Simulation summary

## tetragonal ClFeMoO4 [P4/nmm], sheet, N = 2 layers
rev-vdW-DF2 results
remark: not the ground state
electron affinity (EA): 7.09 eV

## hexagonal BaPdAs (barium palladium arsenide) [P$\bar{6}$m2, #187], (11$\bar{2}$0) slab, film 10.8 angstroms in thickness
HISS results
theoretical band gap: 0.00 eV

## tetragonal CrPO$_{5}$ [P4/n, #85], free-standing 2D crystal, 1L
rVV10 results
E$_{f}$: -1.99 eV per atom

## CdAlSbS [R3m], (11-20) surface, 6.4 Å film
N12 results
ionisation energy: 5.02 eV

## Ga2Al2NP3 [P3m1], (11-20) surface, 5.5 Å film
HSE results
theoretical minimum direct band gap: 2.067 eV

## orthorhombic Pd$_{7}$SnSb$_{2}$ (palladium tin antimonide) [Fmmm, #69], Ge$_\text{Sb}$, 1 in every 6 substituted
r²SCAN results
N(E) within ~0.4 eV of E$_{F}$: 0.333 states/eV per atom

## tetragonal intermetallic Zr$_{4}$NiGa [I422, #97]
r²SCAN results
N(E) within ~0.4 eV of E$_{F}$: 1.068 states/eV per atom

## B2 NiMn [Pm-3m], Cd substituting for Mn, 1 in 16
PBEsol+DMFT results
highest long-lived on-site d-electron moment in the paramagnetic (PM) phase: 3.657 μ_B
largest unscreened (instantaneous) d-shell local moment: 3.786 μ_B